formula & symmetry & system & functional & remark & result \\
\hline
Cs$_{2}$TaBr$_{6}$ & P$\bar{3}$m1 & (0001) face, 12.5 Å film & GGA-PBEsol & - & work function 3.51 eV \\
YZr$_{4}$Ru$_{5}$ & P4/mmm & scandium atom occupying an yttrium lattice site, 1 in 4 & r²SCAN & - & lattice constant a 3.273 Å; lattice constant c 16.46 Å; mean distance from the doped site to its 14 nearest neighbours 3.074 Å; change in volume per atom -0.871 % \\
AgInSO & P2/m & - & GAM & doubtful: the cell's symmetry or starting geometry may have kept it from a lower structure & formation energy -0.49 eV per atom \\
stannite Cu2CdGeSe4 & I-42m & Sn substituting for Se, 1 in 16 & GGA-PBEsol & - & substitution energy 1.78 eV \\
PoGa2Se4 & I4/m & (100) surface, 3.8 Å film & r²SCAN & - & work function 6.16 eV \\
Nb$_{2}$CoNi$_{3}$ & P6$_{3}$/mmc & (10$\bar{1}$0) face, 4.1 Å film & r²SCAN & doubtful & surface energy 2.41 J/m² \\
ordered CdSe$_{0.75}$S$_{0.25}$ & Amm2 & - & HSE06 & - & calculated band gap 1.72 eV \\
Ni$_{5}$Cu$_{3}$In$_{4}$ & P3m1 & - & LDA & - & density of states within about 0.4 eV of the Fermi level 0.558 states/eV per atom \\
PdNiGa & P4/nmm & Zn substituting for Pd, 1 in 8 & r²SCAN & - & lattice constant a 3.554 Å; lattice constant c 6.378 Å; mean distance from the doped site to its 13 nearest neighbours 2.836 Å; change in volume per atom 0.470 % \\
ordered SrMo$_{0.5}$W$_{0.5}$O$_{3}$ & C2/m & - & LDA & doubtful: it includes the strain energy of another functional's geometry & formation energy -2.95 eV per atom \\
SrPd2InSn & P4/nmm & (100) surface, 7.0 Å film & GGA-PBEsol & - & surface energy 0.92 J/m² \\
ordered PbS$_{0.2}$Se$_{0.6}$Te$_{0.2}$ & Cm & - & r2SCAN+SOC & doubtful: it includes the strain energy of another functional's geometry & formation energy -0.53 eV per atom \\
SnZnGe2O6 & R3 & neutral Zn vacancy, 40-atom cell, from the pure elements & MS-B86bl & doubtful: it includes the strain energy of another functional's geometry & formation energy -0.05 eV \\
copper(I) tetracyanoborate (CuBC$_{4}$N$_{4}$) & P$\bar{4}$3m & fluorine atom occupying a nitrogen lattice site, 1 in 16 & HSE06 & doubtful: it includes the strain energy of another functional's geometry & substitution energy 1.07 eV \\
ordered Sr$_{0.5}$Ca$_{1.5}$Ge & Pmc2$_{1}$ & (010) face, 9.0 Å film & r²SCAN & - & calculated band gap 0.31 eV \\
ZrGa$_{2}$Al$_{3}$ & C2/c & (001) face, 11.7 Å film & PET-MAD-S 1.6 (machine-learned potential) & - & surface energy 0.96 J/m² \\